DFT results

With PBEsol, Reuss's bound at 300 K, we obtain for BCTi₂ [Cmcm, no. 63] a Reuss lower bound on the bulk modulus at T = 300 K from GGA-PBEsol of 220 GPa. With r²SCAN, we obtain for the zirconium phosphide Zr₈P₇ [Fm-3m, no. 225] a mass density of 5.41 g/cm³, a decomposition energy ΔE_d (compound minus competing phases) of 90 meV/atom, an E_coh per atom of 6.03 eV/atom and a density of states at the Fermi energy of 0.66 per eV per atom. With r²SCAN, we obtain for RbLuHfO4 [P2/m] an electronic part of the relative permittivity (ε_el) of 3.15. With HSE, we obtain for FMoNaO₃ [P2₁/m, no. 11] a computed energy band gap of 4.95 eV. Calculations on Sc4Au3In [Im-3m] with r²SCAN yield a total magnetic moment per atom of 0.00 μB per atom. With Boltzmann equation in PET-MAD, on a structure that the potential relaxed and DFT didn't, we obtain for AgB₂O₆Ta [R-3, no. 148] (temperature: 300) a relative coherence contribution to the lattice thermal conductivity at 300 K (BTE, machine-learned potential) of 6 %, a proportion of heat-carrying phonon scattering due to 4-phonon interactions at 300 K (Peierls-Boltzmann equation, machine-learning force field) of 16 % and a phonon mean free path at 50% cumulative lattice thermal conductivity at 300 K (BTE, machine-learning potential) of 10.4 nm. Calculations on NaFe2Al6Si3 [P6/mmm] with r²SCAN yield a line resistivity at 8 nm linewidth and 300 K (square cross-section, r2SCAN) of 38.9 μΩ-cm. With HSE06, of the electrons alone, at long wavelengths, we obtain for FHMg [Cmmm, no. 65] a birefringence of 0.091 and a refractive index of 1.572. Calculations on the manganese rhodium germanide MnRhGe [Pnma, no. 62] with r²SCAN yield a ΔH_f of -0.51 eV/atom. Calculations on I₂La₂Te [P-3m1, no. 164] with r2SCAN+rVV10 yield an average volume per atom of 38.7 Å³/atom. With r²SCAN, we obtain for intermetallic Os₂TiAl [Fm-3m, no. 225] a line resistivity at 8 nm linewidth and 300 K (square cross-section, r2SCAN) of 27.9 μΩ-cm. With HSE, we obtain for FeSbTe [P2₁/c, no. 14] a computed energy band gap of 1.19 eV.